Within PBEsol, hcp aluminum (P63/mmc, #194) (+1% biaxial strain in (0001), no Poisson relaxation) is found to have a lowest optical-branch frequency at the BZ center (negative for an imaginary mode) of 138.5 cm-1.
GeSi3O8 (C2/m, #12) (ε_biax = -2.4% in the (001) plane) was studied in rigid-ion Morse (force field), where its lowest optical-branch frequency at the BZ center (negative for an imaginary mode) equals 205.8 cm-1.
Cu2InAlO4 (P-3m1, #164) was studied in MACE-MPA-0 (machine-learned potential), where its lowest optical-branch frequency at the BZ center (negative for an imaginary mode) equals 48.42 cm-1.
Ge3Si5 (Cm, #8) was studied in GFN1-xTB (tight binding), where its lowest optical-branch frequency at the BZ center (negative for an imaginary mode) equals 69.02 cm-1.
Within rigid-ion Morse (force field), MgZn3O4 (P-4m2, #115) (uniaxial strain ε = +4.5% along [110]) is found to have a lowest optical-branch frequency at the BZ center (negative for an imaginary mode) of 114.0 cm-1.
Within PBE, wurtzite InSb (P63mc) (-1.5% biaxial strain in the (0001) plane) is found to have a lowest optical-branch frequency at the BZ center (negative for an imaginary mode) of 29.37 cm-1.
In2GaAs2Sb (Imm2, #44) was studied in PBEsol, where its lowest optical-branch frequency at the BZ center (negative for an imaginary mode) equals 50.39 cm-1.
LaLuAl2O6 (P4/mmm, #123) was studied in PBE, where its lowest optical-branch frequency at the BZ center (negative for an imaginary mode) equals -110.8 cm-1.
CsCaH3 (Pm-3m) (+2% biaxial strain in the (111) plane) was studied in PBEsol, where its lowest optical-branch frequency at the BZ center (negative for an imaginary mode) equals 105.8 cm-1, its orientationally averaged electronic relative permittivity ε_r,∞ equals 3.606, its orientationally averaged refractive index in the long-wavelength limit equals 1.899 and its birefringence (n_e − n_o) equals 0.003.
Within CHGNet 0.3.0 (machine-learned potential), hexagonal molybdenum phosphide is found to have a lowest optical-branch frequency at the BZ center (negative for an imaginary mode) of 256.2 cm-1.
Within PET-OMat-S (machine-learned potential), Ni4TiAl3 (Im-3m, #229) is found to have a lowest optical-branch frequency at the BZ center (negative for an imaginary mode) of 114.2 cm-1.
NbSi3C2Ge2 (Amm2, #38) was studied in PET-OMat-S (machine-learned potential) (remark: doubtful: it relaxed to a cell whose proportions differ from the given one's by over 8%), where its lowest optical-branch frequency at the BZ center (negative for an imaginary mode) equals -162.2 cm-1.
SnGeS2 (Pmn21) (at 4 GPa) was studied in LDA, where its lowest optical-branch frequency at the BZ center (negative for an imaginary mode) equals 56.04 cm-1.
Within SevenNet-0 (machine-learned potential), Cs4AsF (R-3m, #166) (remark: doubtful: it relaxed to a cell whose proportions differ from the given one's by over 8%) is found to have a lowest optical-branch frequency at the BZ center (negative for an imaginary mode) of -119.1 cm-1.
Within PBEsol, Zr2GeSiO8 (Cmm2, #35) is found to have a lowest optical-branch frequency at the BZ center (negative for an imaginary mode) of -32.06 cm-1.
In2NSb (P-4m2, #115) was studied in PBE+D3, where its lowest optical-branch frequency at the BZ center (negative for an imaginary mode) equals 15.65 cm-1.